Calculated properties

α-quartz SiO2 (P3221, No. 154), B_Si-Li_i pair, charge -1, spin 1/2, about C1 symmetry, nucleus: Li with 3 O at 1.86 to 2.09 Å, 1 B at 2.42 Å and 1 Si at 2.60 Å, part of the defect, 2.6 Å from the atom with the most spin by r2SCAN on HSE06 geometries (remark: this charge is never the stable one) -> a_iso(⁷Li) 36.8 MHz, axial component b of the ⁷Li hyperfine tensor (A∥ = A_iso + 2b) 4.11 MHz, quadrupole coupling constant χ(⁷Li) 0.16 MHz, spin density integrated over the atom's Voronoi cell 0.182 electrons
wurtzite AlN, Li_Al-S_N pair, charge +1, spin 1, about Cs symmetry, nucleus: Li with 4 N at 1.87 to 2.34 Å, 1 S at 2.27 Å and 1 Al at 2.55 Å, part of the defect, 2.1 Å from the atom with the most spin by r2SCAN on HSE06 geometries -> a_iso(⁷Li) 8.85 MHz, axial component b of the ⁷Li hyperfine tensor (A∥ = A_iso + 2b) 1.93 MHz, quadrupole coupling constant χ(⁷Li) 0.30 MHz, spin density integrated over the atom's Voronoi cell 0.056 electrons
beta-Ga2O3 (C2/m, No. 12), C_O-Li_Ga pair, charge +1, spin 1/2, on the Ga site with 6 O at a mean 2.00 Å and the O site with 4 Ga at a mean 2.01 Å, about Cs symmetry, nucleus: Li with 3 O at 1.78 to 1.92 Å and 1 C at 2.11 Å, part of the defect, 2.11 Å from the atom with the most spin by DFT-HSE06 (remark: this charge is never the stable one) -> a_iso(⁷Li) 21.1 MHz, axial component b of the ⁷Li hyperfine tensor (A∥ = A_iso + 2b) 4.22 MHz, quadrupole coupling constant χ(⁷Li) -0.27 MHz, EFG asymmetry parameter η 0.73, spin density integrated over the atom's Voronoi cell 0.053 electrons, atomic s spin population ρs (PAW sphere) 0.002 electrons
alpha-GaN, B_Ga-Li_Ga pair, charge -1, spin 1/2, about C1 symmetry, nucleus: Li with 3 N at 1.95 to 1.96 Å, part of the defect, 2.56 Å from the atom with the most spin by r2SCAN on HSE06 geometries -> a_iso(⁷Li) -5.94 MHz, axial component b of the ⁷Li hyperfine tensor (A∥ = A_iso + 2b) 1.96 MHz, quadrupole coupling constant χ(⁷Li) -0.41 MHz, spin density integrated over the atom's Voronoi cell 0.014 electrons
InGaZnO4 (P2/m), Li on Zn's site next to W on In's site, Ga and Zn ordered in rows, charge +1, spin 1/2, on the In site with 6 O at a mean 2.19 Å, about C1 symmetry, nucleus: Li with 5 O at 1.93 to 2.23 Å, part of the defect, 3.62 Å from the atom with the most spin by r2SCAN on HSE06 geometries (remark: sensitive to the k-mesh) -> a_iso(⁷Li) -0.03 MHz, axial component b of the ⁷Li hyperfine tensor (A∥ = A_iso + 2b) 0.54 MHz, quadrupole coupling constant χ(⁷Li) -0.15 MHz, spin density integrated over the atom's Voronoi cell 0.000 electrons
monoclinic HfO2, Y_Hf-Li_i pair, charge -1, spin 1/2, about C1 symmetry, nucleus: Li with 5 O at 1.84 to 2.12 Å and 2 Hf at 2.44 to 2.59 Å, part of the defect, 2.44 Å from the atom with the most spin by DFT-HSE06 (remark: this charge is never the stable one) -> a_iso(⁷Li) -0.23 MHz, axial component b of the ⁷Li hyperfine tensor (A∥ = A_iso + 2b) 0.71 MHz, quadrupole coupling constant χ(⁷Li) -0.31 MHz, EFG asymmetry parameter η 0.52, spin density integrated over the atom's Voronoi cell 0.008 electrons, p-orbital spin population in the atom's PAW sphere 0.001 electrons
B1 MgO, Li_Mg-N_O pair, charge 0, spin 1, about C2v symmetry, nucleus: Li with 5 O at 1.96 to 2.16 Å and 1 N at 2.28 Å, part of the defect, 2.28 Å from the atom with the most spin by DFT-HSE06 -> a_iso(⁷Li) -0.08 MHz, axial component b of the ⁷Li hyperfine tensor (A∥ = A_iso + 2b) 2.39 MHz, quadrupole coupling constant χ(⁷Li) 0.04 MHz, spin density integrated over the atom's Voronoi cell 0.017 electrons, p-orbital spin population in the atom's PAW sphere 0.001 electrons